DFT results

Hg$_{2}$BeTe$_{3}$ (space group Cmc2$_{1}$, orthorhombic), (1 0 0) face, Hg-terminated, with Te beneath, from the bulk band edges by hybrid DFT (HSE06) → EA 4.05 eV
molybdenite (MoS$_{2}$) (space group P6$_{3}$/mmc, hexagonal), pair made of a carbon atom occupying a sulfur lattice site and a selenium atom occupying a sulfur lattice site by hybrid DFT (HSE06) (remark: C_S–Se_S(-1) has its parts in two layers) → E$_{b}$ (positive = bound) for $\mathrm{C_{S}}$ (q = -1) + $\mathrm{Se_{S}}$ (q = 0) ⇌ ($\mathrm{C_{S}}$–$\mathrm{Se_{S}}$) (q = -1) 0.02 eV
Sr4ZrTi3O12 (space group P4/mmm), (100) surface, ending in Sr4O4 over ZrTi3O8, from the bulk band edges by DFT (r2SCAN) → EA 1.79 eV
Ga$_{2}$Si$_{2}$O$_{7}$ (space group P2$_{1}$/c, monoclinic), aluminum atom occupying a silicon lattice site, Δμ at the growth limit of lowest defect ΔH$_{f}$ by r2SCAN with HSE06 band edges → formation energy for E$_{F}$ in the middle of the band gap 0.92 eV
Tl2Au2P2Se6 (space group C2/m), (110) surface, ending in Se over Tl by r2SCAN+rVV10 → calculated band gap at the surface 1.12 eV
Cu$_{2}$HfTe$_{3}$ (space group C2/m, monoclinic), interstitial hydrogen atom by r2SCAN with HSE06 band edges → number of unpaired spins in charge state +1 0.00, number of unpaired spins in charge state 0 1, number of unpaired spins in charge state -1 0.00
Al11O15N (space group P1), Al vacancy, site 1a at 0.27 0.75 0.74 by hybrid DFT (HSE06) → trap level E$_{t}$ − E$_{v}$ (1+/0) 0.31 eV, trap depth E$_{c}$ − E$_{t}$ (1+/0) 5.65 eV, trap level E$_{t}$ − E$_{v}$ (2−/3−) 4.01 eV, trap depth E$_{c}$ − E$_{t}$ (2−/3−) 1.94 eV
Sr$_{2}$ZnP$_{2}$ (space group Ibam, orthorhombic), strontium self-interstitial, Δμ at the growth limit of lowest defect ΔH$_{f}$ by r2SCAN+rVV10 with HSE06 band edges (remark: further charges may be stable) → formation energy for E$_{F}$ in the middle of the band gap 2.69 eV
Zr$_{6}$N (space group P$\bar{3}$1m, trigonal), (10$\bar{1}$1) face, Zr-terminated, with Zr, Zr and N beneath by DFT (r2SCAN) → work function 3.21 eV
BPS$_{4}$ (space group I222, orthorhombic), (0 1 0) face, terminated by 2 S, with BP beneath by r2SCAN+rVV10 → calculated band gap at the surface 2.24 eV
Pb2SmAl3O8 (space group Pn-3m), Bi on Pb's site by r2SCAN with HSE06 band edges (remark: further charges may be stable; The perfect crystal gains by a distortion that a defect or a carrier set off in another calculation, so it is probably unstable at 0 K, and these numbers are for the undistorted form) → 300 K emission peak width (FWHM) for capture of a VBM hole by the 0 charge state 0.71 eV
RbTmS$_{2}$ (space group R$\bar{3}$m, rhombohedral), (10$\bar{1}$4) face, S-terminated, with RbTm beneath, from the bulk band edges by hybrid DFT (HSE06) (remark: 4f levels left out) → ionization energy 5.17 eV
Bi2Ti4O11 (space group C2/c), Ti on Bi's site by r2SCAN with HSE06 band edges (remark: further charges may be stable) → number of unpaired spins in charge state +1 0.00, number of unpaired spins in charge state 0 1
LiCaYBr$_{6}$ (space group P$\bar{3}$1c, trigonal), magnesium atom occupying a lithium lattice site by r2SCAN+rVV10 with HSE06 band edges (remark: further charges may be stable) → E$_{ZPL}$ (hole capture, initial charge 0) 4.31 eV, Franck–Condon relaxation energy on hole trapping by the 0 charge state 0.43 eV, mean phonon energy of the q → q + 1 hole-capture transition with q = 0 25 meV, S (Huang–Rhys, lower bound) for h⁺ capture at q = 0 17.6, classical nonradiative hole-trapping barrier (defect charge 0 before capture) 8.63 eV, peak photon energy emitted if hole capture by the 0 charge state is radiative 3.88 eV
ordered CdTe$_{0.75}$Se$_{0.25}$ (space group P$\bar{4}$3m, cubic), neutral cadmium vacancy, Cd-rich conditions by r2SCAN+rVV10 → formation enthalpy 2.90 eV
Sc$_{2}$Mo$_{3}$Ge$_{4}$ (space group Pnma, orthorhombic), (0 1 0) face, Ge-terminated, with Sc beneath by DFT (r2SCAN) → work function 4.40 eV
ordered MgTe$_{0.5}$Se$_{0.5}$ (space group I$\bar{4}$2d, tetragonal), magnesium vacancy by r2SCAN+rVV10 with HSE06 band edges → full width at half maximum of the emission band at room temperature for electron capture at charge -1 0.37 eV
antiperovskite Sr$_{3}$PbO, (1 0 0) face, terminated by a half layer of Sr$_{2}$O, with SrPb beneath by r2SCAN+rVV10 → isotropic part of the surface stress tensor (positive for tension) 0.7 N/m
Rb3Pr3P4S16 (space group P-1), N on S's site, site 2i at 0.45 0.1 0.38 by r2SCAN+rVV10 with HSE06 band edges (remark: further charges may be stable) → ZPL position for electron capture by a center of charge 0 2.34 eV, lattice reorganization energy λ (e⁻ capture, initial q = 0) 0.90 eV, avg. phonon energy (e⁻ capture at q = 0) 40 meV, lower-bound estimate of the Huang–Rhys parameter S for electron trapping in charge state 0 22.4, classical barrier height E$_{b}$ for radiationless electron capture at defect charge 0 0.58 eV, luminescence band maximum for radiative capture of an electron by the defect with charge 0 1.44 eV
Si$_{2}$ON$_{2}$ (space group Cmc2$_{1}$, orthorhombic), carbon atom occupying a nitrogen lattice site by r2SCAN with HSE06 band edges → full width at half maximum of the emission band at room temperature for electron capture at charge 0 0.74 eV
BaMn$_{4}$O$_{8}$ (space group I4/m, tetragonal) by r2SCAN+U → calculated E$_{g}$ 0.00 eV
Cu2TeCl6 (space group R-3) by r2SCAN+rVV10 → monolayer electron affinity 4.38 eV, layer height h from lowest to highest nucleus 2.97 Å, monolayer strain on release from the crystal 0.4 %, layer-to-layer distance in the crystal 5.93 Å, nearest atom-pair distance across the interlayer gap 3.62 Å
AlB2-type TaB$_{2}$ (space group P6/mmm, hexagonal), (10$\bar{1}$1) face, B-terminated, with Ta beneath by DFT (r2SCAN) → surface formation energy 1.51 J/m2
ZrCoP (space group Pnma) by DFT (r2SCAN) → volume per atom 13.8 A^3/atom